At the r2SCAN+rVV10 level, InGa2P3 [Cmc2_1] (temperature: 300) shows a lattice thermal conductivity along c at 300 K by the Boltzmann equation in r2SCAN of 46.49 W/(m K).
At the DFT-r2SCAN level, Zn2GeP2Se [I-4m2] (temperature: 300) shows a lattice thermal conductivity along c at 300 K by the Boltzmann equation in r2SCAN of 14.37 W/(m K).
According to DFT-r2SCAN, MgIr2O4 [Fd-3m] (temperature: 300) has a lattice thermal conductivity along c at 300 K by the Boltzmann equation in r2SCAN of 34.74 W/(m K) and a rise in the lattice thermal conductivity in r2SCAN at 300 K with one isotope of each element of 0.9 %.
At the DFT-r2SCAN level, ZrNb3O6 [R-3] (temperature: 300, grain: 50) shows a lattice thermal conductivity along c at 300 K by the Boltzmann equation in r2SCAN of 13.82 W/(m K) and a share of the lattice thermal conductivity in r2SCAN at 300 K that is left in grains of 50 nm of 34 %.
At the DFT-r2SCAN level, ScAl(BO3)2 [R-3] (temperature: 300, grain: 20) shows a lattice thermal conductivity along c at 300 K by the Boltzmann equation in r2SCAN of 18.85 W/(m K).
At the DFT-r2SCAN level, CuBe3BS5 [C222_1] (temperature: 300) shows a lattice thermal conductivity along c at 300 K by the Boltzmann equation in r2SCAN of 20.76 W/(m K).
According to DFT-r2SCAN, β-HfB2O5 (temperature: 300) has a lattice thermal conductivity along c at 300 K by the Boltzmann equation in r2SCAN of 13.71 W/(m K) and a ratio of the lattice thermal conductivity to the linear expansion at 300 K in r2SCAN of 3.01 MW/m.
According to DFT-r2SCAN, Li2Zn3Ge3P4S4 [P-4] (temperature: 300) has a lattice thermal conductivity along c at 300 K by the Boltzmann equation in r2SCAN of 5.54 W/(m K).